Computed values

- the aqueous cleavage of the Si-Br bond of Si(SiH3)3-Br (a cluster model of silicon after a halogen's etch) by water, 1 further explicit water, in pure water, associative path: ωB97M-V/C-PCM//B3LYP-D4 (remark: this method missed its lab check; the change with temperature is unreliable; rough, as its top isn't a saddle) log10 of the per-bond transition state theory rate in s⁻¹ at 80 °C in pure H2O 2.5, log10 of the per-bond transition state theory rate in s⁻¹ at 160 °C in pure H2O 3.1
- H<sub>3</sub>PO<sub>4</sub>-mediated Si–N bond scission in the SiCN model cluster Si(OH)<sub>3</sub>-N(CH<sub>3</sub>)SiH<sub>3</sub> in water, 3 further explicit waters, etchant at 1 mol/L, associative path: LC-ωPBE-D3(BJ)/SMD//B3LYP-D4 (remark: this method missed its lab check; the change with temperature is unreliable; ωB97M-V's Si-N barriers are far below those from measured etch rates) log₁₀(k<sub>TST</sub>/s⁻¹) per bond (80 °C, [etchant] = 1 M) 6.2, log₁₀(k<sub>TST</sub>/s⁻¹) per bond (160 °C, [etchant] = 1 M) 5.3
- Si–N bond cleavage by H<sub>3</sub>PO<sub>4</sub> together with H<sub>3</sub>O⁺ in the silicon nitride cluster model Si(NH<sub>2</sub>)(OH)<sub>2</sub>-NHSiH<sub>3</sub> in aqueous solution, 3 further explicit waters, etchant at 1 mol/L, its parts already together, associative path: r2SCAN-D4/SMD//B3LYP-D4 (remark: this method missed its lab check; the change with temperature is unreliable; probably overstates the barrier, as another protonated group would leave first; ωB97M-V's Si-N barriers are far below those from measured etch rates) log10 k (Eyring, per bond, k in s⁻¹, 80 °C, 1 M preassociated etchant) 9.4, log10 k (Eyring, per bond, k in s⁻¹, 160 °C, 1 M preassociated etchant) 10.0
- reaction of aqueous HF plus H<sub>3</sub>O⁺ that breaks the Zr–N bond in a ZrF<sub>3</sub>-NHZr(OH)<sub>3</sub> cluster representing the oxidized surface of zirconium nitride, 3 further explicit waters, etchant at 1 mol/L, its parts already together, a path on which the metal first binds the new group: r2SCAN-D4/SMD//B3LYP-D4 (remark: this method missed its lab check; the change with temperature is unreliable; the metal has fewer neighbors than in many solids, so may react far more easily than its film; the metal may hold too few waters; ωB97M-V's barriers on metals are below measured ones; forms with a further bridge, which can be much lower, were left out) log10 k (Eyring, per bond, k in s⁻¹, 80 °C, 1 M preassociated etchant) 6.2
- NH<sub>3</sub>-assisted hydrolysis of the Ge–H bond in GeH<sub>3</sub>-H in aqueous solution, 3 further explicit waters, etchant at 1 mol/L, direct path with no adduct: r2SCAN-D4/SMD//B3LYP-D4 (remark: this method missed its lab check; the change with temperature is unreliable; ωB97M-V's barriers for Ge and SiGe are far above those from measured etch rates) log₁₀(k<sub>TST</sub>/s⁻¹) per bond (80 °C, [etchant] = 1 M) -7.2
- the aqueous oxidation of the Ge-Ge bond of Ge(GeH3)(OH)2-GeH3 (a cluster model of germanium) by peracetic acid, 3 further explicit waters, etchant at 1 mol/L, multistep oxidation: PBE0-D3(BJ)/SMD//B3LYP-D4 (remark: this method missed its lab check; the change with temperature is unreliable; B3LYP-D4 and ωB97M-V disagree, so the saddle may be misplaced; ωB97M-V's barriers for Ge and SiGe are far above those from measured etch rates) log₁₀(k<sub>TST</sub>/s⁻¹) per bond (80 °C, [etchant] = 1 M) -1.1
- the aqueous oxidation of the Ge-Si bond of GeH2(SiH3)-SiH3 (a cluster model of SiGe) by H2O2 with HCl, 3 further explicit waters, etchant at 1 mol/L, its parts already together, one-step oxidation: ωB97M-V/C-PCM//B3LYP-D4 (remark: this method missed its lab check; ωB97M-V's barriers for Ge and SiGe are far above those from measured etch rates) log10 k (Eyring, per bond, k in s⁻¹, 25 °C, 1 M preassociated etchant) -11.6
- aqueous HF<sub>2</sub>⁻ cleaving the Si-Si bond of SiH(OH)-SiH<sub>2</sub> in the ring SiH(OH)(SiH<sub>2</sub>)<sub>5</sub> (amorphous Si, cluster model), 3 further explicit waters, etchant at 1 mol/L, associative path: r2SCAN-D4/SMD//B3LYP-D4 (remark: this method missed its lab check; the change with temperature is unreliable) log₁₀(k<sub>TST</sub>/s⁻¹) per bond (80 °C, [etchant] = 1 M) 3.6
- the aqueous cleavage of the Si-O bond of Si(OH)2F-OSi(OH)3 (a cluster model of SiO2) by HF, 4 further explicit waters, etchant at 1 mol/L, associative path: r2SCAN-D4/SMD//B3LYP-D4 (remark: this method missed its lab check; the change with temperature is unreliable) log₁₀(k<sub>TST</sub>/s⁻¹) per bond (80 °C, [etchant] = 1 M) 5.9
- NH<sub>2</sub>O⁻ attack on GeH(SiH<sub>3</sub>)<sub>2</sub>–H (molecular model of SiGe) in water with rupture of the Ge–H bond, 3 further explicit waters, etchant at 1 mol/L, direct path with no adduct: PBE0-D3(BJ)/SMD//B3LYP-D4 (remark: this method missed its lab check; the change with temperature is unreliable; ωB97M-V's barriers for Ge and SiGe are far above those from measured etch rates) log₁₀(k<sub>TST</sub>/s⁻¹) per bond (80 °C, [etchant] = 1 M) -6.8
- oxalic-acid-induced cleavage of the Zn-O bond in the Zn(OH)(H<sub>2</sub>O)<sub>2</sub>-OIn(OH)<sub>2</sub>(H<sub>2</sub>O) cluster model of an In, Ga, Zn or Sn oxide (e.g. IGZO or ITO), in aqueous solution, 3 further explicit waters, etchant at 1 mol/L, a path on which the metal first binds the new group: r2SCAN-D4/SMD//B3LYP-D4 (remark: this method missed its lab check; the change with temperature is unreliable; the metal has fewer neighbors than in many solids, so may react far more easily than its film; the metal may hold too few waters; ωB97M-V's barriers on metals are below measured ones; forms with a further bridge, which can be much lower, were left out) log₁₀(k<sub>TST</sub>/s⁻¹) per bond (80 °C, [etchant] = 1 M) 8.5
- In(OH)<sub>2</sub>(H<sub>2</sub>O)-OIn(OH)<sub>2</sub>(H<sub>2</sub>O) + H2C2O4 In-O bond-cleavage step in water, on a cluster model of In<sub>2</sub>O<sub>3</sub>, 3 further explicit waters, etchant at 1 mol/L, a path on which the metal first binds the new group: ωB97M-V/C-PCM//B3LYP-D4 (remark: this method missed its lab check; the change with temperature is unreliable; the metal has fewer neighbors than in many solids, so may react far more easily than its film; the metal may hold too few waters; ωB97M-V's barriers on metals are below measured ones; forms with a further bridge, which can be much lower, were left out) log₁₀(k<sub>TST</sub>/s⁻¹) per bond (80 °C, [etchant] = 1 M) 4.2
- aqueous-phase oxidation of SiH<sub>2</sub>(OH)-H at the Si-H bond by the HO<sub>2</sub>⁻ anion, 3 further explicit waters, etchant at 1 mol/L, multistep oxidation: DLPNO-CCSD(T)/CBS//B3LYP-D4 plus ωB97M-V/SMD solvation (remark: this method missed its lab check; the change with temperature is unreliable) log₁₀(k<sub>TST</sub>/s⁻¹) per bond (80 °C, [etchant] = 1 M) 5.2
- NH<sub>3</sub>-assisted H<sub>2</sub>O<sub>2</sub> oxidation of the Si–H bond in SiH<sub>2</sub>(SiH<sub>3</sub>)-H in water (Si cluster model), 3 further explicit waters, etchant at 1 mol/L, its parts already together, multistep oxidation: PBE0-D3(BJ)/SMD//B3LYP-D4 (remark: this method missed its lab check; the change with temperature is unreliable) log10 k (Eyring, per bond, k in s⁻¹, 80 °C, 1 M preassociated etchant) -2.8
- the aqueous cleavage of the Al-O bond of AlCl2(H2O)-OAl(OH)2(H2O) (a cluster model of Al2O3) by HCl, 3 further explicit waters, etchant at 1 mol/L, its parts already together, a path on which the metal first binds the new group: ωB97M-V/C-PCM//B3LYP-D4 (remark: this method missed its lab check; the change with temperature is unreliable; the metal has fewer neighbors than in many solids, so may react far more easily than its film; the metal may hold too few waters; ωB97M-V's barriers on metals are below measured ones; forms with a further bridge, which can be much lower, were left out) log10 k (Eyring, per bond, k in s⁻¹, 80 °C, 1 M preassociated etchant) 3.9
- Si–O bond cleavage in SiF<sub>3</sub>-OSi(OH)<sub>3</sub> (a cluster model of SiO<sub>2</sub>) by F⁻ in aqueous solution, 4 further explicit waters, etchant at 1 mol/L, associative path: LC-ωPBE-D3(BJ)/SMD//B3LYP-D4 (remark: this method missed its lab check; the change with temperature is unreliable) log₁₀(k<sub>TST</sub>/s⁻¹) per bond (80 °C, [etchant] = 1 M) 7.1
- nucleophilic cleavage of the Ge–O bond in GeH<sub>3</sub>-OH by aqueous F⁻, 3 further explicit waters, etchant at 1 mol/L, associative path: ωB97M-V/SMD//B3LYP-D4 (remark: this method missed its lab check; the change with temperature is unreliable; rough, as its top isn't a saddle) log₁₀(k<sub>TST</sub>/s⁻¹) per bond (80 °C, [etchant] = 1 M) -1.2
- aqueous cleavage of the Si-O bond of SiH(SiH3)2-OH (a cluster model of silicon) by F⁻, 3 further explicit waters, etchant at 1 mol/L, associative path: PBE0-D3(BJ)/SMD//B3LYP-D4 (remark: this method missed its lab check; rough, as its top isn't a saddle) log₁₀(k<sub>TST</sub>/s⁻¹) per bond (25 °C, [etchant] = 1 M) -3.0
- aqueous-phase reaction of HF<sub>2</sub>⁻/NH<sub>4</sub>⁺ with the low-k OSG model cluster Si(CH<sub>3</sub>)<sub>2</sub>(OH)–OSi(OH)<sub>3</sub> that breaks the Si–O bond, 3 further explicit waters, etchant at 1 mol/L, its parts already together, associative path: PBE0-D3(BJ)/SMD//B3LYP-D4 (remark: this method missed its lab check; the change with temperature is unreliable) log10 k (Eyring, per bond, k in s⁻¹, 80 °C, 1 M preassociated etchant) 0.8
- splitting of the Ge-Ge bond by HF under aqueous conditions in the GeH<sub>2</sub>(GeH<sub>3</sub>)-GeH<sub>3</sub> cluster representing germanium, no further explicit waters, etchant at 1 mol/L, direct path with no adduct: r2SCAN-D4/SMD//B3LYP-D4 (remark: this method missed its lab check; the change with temperature is unreliable; ωB97M-V's barriers for Ge and SiGe are far above those from measured etch rates) log₁₀(k<sub>TST</sub>/s⁻¹) per bond (80 °C, [etchant] = 1 M) -15.0
- wet-etch step in which aqueous OH⁻ breaks the Si-O bond of the SiO<sub>2</sub> cluster model Si(OSiH<sub>3</sub>)F<sub>2</sub>-OSiH<sub>3</sub>, 6 further explicit waters, etchant at 1 mol/L, associative path: ωB97M-V/C-PCM//B3LYP-D4 (remark: this method missed its lab check; the change with temperature is unreliable) log₁₀(k<sub>TST</sub>/s⁻¹) per bond (80 °C, [etchant] = 1 M) 2.1
- the aqueous cleavage of the Mo-O bond of MoO2(OH)-OMoO2OH (a cluster model of MoO3) by F⁻, 1 further explicit water, etchant at 1 mol/L, a path on which the metal first binds the new group: ωB97M-V/C-PCM//B3LYP-D4 (remark: this method missed its lab check; the change with temperature is unreliable; the metal has fewer neighbors than in many solids, so may react far more easily than its film; the metal may hold too few waters; with so few waters the barrier may be far off; ωB97M-V's barriers on metals are below measured ones; forms with a further bridge, which can be much lower, were left out) log₁₀(k<sub>TST</sub>/s⁻¹) per bond (80 °C, [etchant] = 1 M) 6.5
- attack of HF<sub>2</sub>⁻ on SiF<sub>3</sub>-OHf(OH)<sub>3</sub> (a cluster representing hafnium silicate) that breaks the Si–O bond in water, 3 further explicit waters, etchant at 1 mol/L, associative path: ωB97M-V/C-PCM//B3LYP-D4 (remark: this method missed its lab check; the change with temperature is unreliable; the metal has fewer neighbors than in many solids, so may react far more easily than its film; the metal may hold too few waters; forms with a further bridge, which can be much lower, were left out) log₁₀(k<sub>TST</sub>/s⁻¹) per bond (80 °C, [etchant] = 1 M) 5.6
- the aqueous cleavage of the Si-Si bond of SiH2(SiH3)-SiH3 (a cluster model of silicon) by F⁻, 2 further explicit waters, etchant at 1 mol/L, associative path: r2SCAN-D4/SMD//B3LYP-D4 (remark: this method missed its lab check; the change with temperature is unreliable; rough, as its top isn't a saddle) log₁₀(k<sub>TST</sub>/s⁻¹) per bond (80 °C, [etchant] = 1 M) -1.6
- Si–N bond cleavage by H<sub>3</sub>PO<sub>4</sub> together with H<sub>3</sub>O⁺ in the silicon nitride cluster model Si(OH)F<sub>2</sub>-NHSiH<sub>3</sub> in aqueous solution, 3 further explicit waters, etchant at 1 mol/L, its parts already together, associative path: r2SCAN-D4/SMD//B3LYP-D4 (remark: this method missed its lab check; the change with temperature is unreliable; ωB97M-V's Si-N barriers are far below those from measured etch rates) log10 k (Eyring, per bond, k in s⁻¹, 80 °C, 1 M preassociated etchant) 3.6, log10 k (Eyring, per bond, k in s⁻¹, 160 °C, 1 M preassociated etchant) 3.3
- oxidation of GeH<sub>3</sub>-H at its Ge-H bond by HF-containing aqueous H<sub>2</sub>O<sub>2</sub>, 3 further explicit waters, etchant at 1 mol/L, its parts already together, one-step oxidation: ωB97M-V/C-PCM//B3LYP-D4 (remark: this method missed its lab check; the change with temperature is unreliable; B3LYP-D4 and ωB97M-V disagree, so the saddle may be misplaced; probably too high, as this functional overestimates saddles with a long O-O bond; ωB97M-V's barriers for Ge and SiGe are far above those from measured etch rates) log10 k (Eyring, per bond, k in s⁻¹, 80 °C, 1 M preassociated etchant) -12.2
- cleavage of the Ge–O bond by H<sub>3</sub>PO<sub>4</sub> in water for the Ge(OH)<sub>3</sub>-OSiH<sub>3</sub> cluster model of oxidized SiGe, 1 further explicit water, etchant at 1 mol/L, associative path: LC-ωPBE-D3(BJ)/SMD//B3LYP-D4 (remark: this method missed its lab check; the change with temperature is unreliable) log₁₀(k<sub>TST</sub>/s⁻¹) per bond (80 °C, [etchant] = 1 M) 4.8, log₁₀(k<sub>TST</sub>/s⁻¹) per bond (160 °C, [etchant] = 1 M) 4.2
- the aqueous cleavage of the Si-O bond of Si(OH)F2-OH by HF2⁻, 3 further explicit waters, etchant at 1 mol/L, associative path: r2SCAN-D4/SMD//B3LYP-D4 (remark: this method missed its lab check; the change with temperature is unreliable) log₁₀(k<sub>TST</sub>/s⁻¹) per bond (80 °C, [etchant] = 1 M) 9.1
- aqueous cleavage of the Si-Si bond of SiH(OH)-SiH2 in the ring SiH(OH)(SiH2)5 (a cluster model of amorphous silicon) by F⁻, 3 further explicit waters, etchant at 1 mol/L, associative path: PBE0-D3(BJ)/SMD//B3LYP-D4 (remark: this method missed its lab check; the change with temperature is unreliable; rough, as its top isn't a saddle) log₁₀(k<sub>TST</sub>/s⁻¹) per bond (80 °C, [etchant] = 1 M) 3.4
- aqueous cleavage of the Sn-O bond of Sn(CH3)(OH)2-OSn(OH)2CH3 (a cluster model of a tin-oxo resist) by H2O2 (keeping its O-O bond), 3 further explicit waters, etchant at 1 mol/L, a path on which the metal first binds the new group: r2SCAN-D4/SMD//B3LYP-D4 (remark: this method missed its lab check; the change with temperature is unreliable; the metal has fewer neighbors than in many solids, so may react far more easily than its film; the metal may hold too few waters; ωB97M-V's barriers on metals are below measured ones; forms with a further bridge, which can be much lower, were left out) log₁₀(k<sub>TST</sub>/s⁻¹) per bond (80 °C, [etchant] = 1 M) 10.4
- aqueous cleavage of the B-O bond of [B(OH)F2-OSiH3]⁻ (a cluster model of borosilicate glass) by HF with H3O⁺, 3 further explicit waters, etchant at 1 mol/L, its parts already together, dissociative path: ωB97M-V/C-PCM//B3LYP-D4 (remark: this method missed its lab check; the change with temperature is unreliable) log10 k (Eyring, per bond, k in s⁻¹, 80 °C, 1 M preassociated etchant) 5.4
- the aqueous cleavage of the Si-O bond of Si(OH)3-OGe(OH)3 (a cluster model of SiGe's oxide) by H2F3⁻, 3 further explicit waters, etchant at 1 mol/L, associative path: ωB97M-V/C-PCM//B3LYP-D4 (remark: this method missed its lab check; the change with temperature is unreliable) log₁₀(k<sub>TST</sub>/s⁻¹) per bond (80 °C, [etchant] = 1 M) 4.5